First-principles data

r2SCAN gives a neutral missing Pt atom (v_Pt) (site 2 of 2) in tetragonal Ti2MnPt2CuAl2 in P-4m2 (32-atom cell) a DOS near EF (about ±0.4 eV) of 0.380 states/eV per atom.

optB88-vdW gives In substituting for Sn in IrSn2 in Fm-3m (1 in 16) a DOS near EF (about ±0.4 eV) of 0.459 states/eV per atom.

rev-vdW-DF2 gives orthorhombic Hf6CuZn5 in Immm a DOS near EF (about ±0.4 eV) of 0.679 states/eV per atom.

r2SCAN+rVV10 predicts that tetragonal La2MnZnN in P4/mmm has a DOS near EF (about ±0.4 eV) of 0.563 states/eV per atom and a maximum atom-resolved spin moment of 3.135 μ_B.

r2SCAN+SOC gives Cu on the Pd site (Cu_Pd) in monoclinic PdCo3SiGe3 in Cm (1 in 4) a DOS near EF (about ±0.4 eV) of 0.502 states/eV per atom.

LAK gives hexagonal MgHf2C in P63/mmc a DOS near EF (about ±0.4 eV) of 0.533 states/eV per atom.

PBEsol gives Fe on the Co site (Fe_Co) in hexagonal tricobalt nitride (1 in 18) a DOS near EF (about ±0.4 eV) of 1.223 states/eV per atom, a spin polarization near EF of -42.12 %, a net spin magnetisation per cell of 15.8 μ_B and a maximum atom-resolved spin moment of 1.893 μ_B.

PBEsol gives Ni substituting for Pd in Pd2AgSn in Fm-3m (12.5% Ni) a DOS near EF (about ±0.4 eV) of 0.426 states/eV per atom.

HSE06 predicts that Si substituting for As in ScAsTe in P4/nmm (1 in 8) has a DOS near EF (about ±0.4 eV) of 0.247 states/eV per atom.

HSE06 gives a neutral O vacancy (site 2 of 2) in Ca3TaO6 in R-3 (40-atom cell) a DOS near EF (about ±0.4 eV) of 0.555 states/eV per atom.

r2SCAN predicts that MnIr8 in I4/mmm has a DOS near EF (about ±0.4 eV) of 0.801 states/eV per atom, a spin polarization near EF of 6.11 % and a maximum atom-resolved spin moment of 3.150 μ_B.

r2SCAN gives a neutral Pt antisite on the Fe site (Pt_Fe) in orthorhombic Fe2Pt3Ni3 in Pmmm (32-atom cell) a DOS near EF (about ±0.4 eV) of 0.658 states/eV per atom, a spin polarization near EF of -54.38 %, a net spin magnetisation per cell of 37.95 μ_B and a maximum atom-resolved spin moment of 3.431 μ_B.

HSE06 predicts that Si substituting for C (next to 3 Ta and 3 Ti) in TiTa5Al2C4 in P-3m1 (6.25% Si) has a DOS near EF (about ±0.4 eV) of 0.197 states/eV per atom.

MS-PBEl gives orthorhombic SrZn2GaPb in Fmm2 a DOS near EF (about ±0.4 eV) of 0.266 states/eV per atom.

r2SCAN gives B19 TiPt a DOS near EF (about ±0.4 eV) of 0.891 states/eV per atom.

HSE06 gives a neutral Al antisite on the Au site (Al_Au) (13-fold site) in rhombohedral SrMg2Au4Al in R-3m (32-atom cell) a DOS near EF (about ±0.4 eV) of 0.310 states/eV per atom.